Calculated properties

## rhombohedral MoTi3C3N [R3m, rhombohedral], O-on-C substitution (O_C) (site 1 of 3), substitution level 1/12
r²SCAN results
average DOS within approximately ±0.4 eV of the Fermi level: 0.320 states/eV per atom

## orthorhombic Zr2Hf6CN7 [Pmmm, orthorhombic], P-on-N substitution (P_N) (site 5 of 5), substitution level 1/14
HSE results
average DOS within approximately ±0.4 eV of the Fermi level: 0.240 states/eV per atom